Calculated properties

According to HSE06 on r²SCAN geometries, an In atom (bonded to 5 O; 3.89 Å from the defect) at interstitial H (charge +1; as a hydroxyl; nearest metals Zn at 2.7 Å, Zn at 2.7 Å, Zn at 2.7 Å, Zn at 3.5 Å and In at 3.8 Å) in amorphous InGaZnO4 of low density (5.24 g/cm³) (remark: such values missed their lab check, which had only other elements; a learned potential made the glass) has a quadrupole coupling C_Q of ¹¹⁵In of 247 MHz.